First-principles data

orthorhombic nickel gallium arsenide Ni4GaAs in Pmn2_1, orthorhombic by r2SCAN meta-GGA → formation enthalpy -0.3 eV/atom
hexagonal MgAuGa intermetallic in P-62m, hexagonal by r2SCAN meta-GGA → shear modulus 34 GPa, modulus of elasticity 89 GPa